Computed values

orthorhombic BaMgS2 in Cmcm by r²SCAN+rVV10 → magnetization M 0.00 μB per atom
orthorhombic WNiIr in Imm2 by r²SCAN → magnetization M 0.00 μB per atom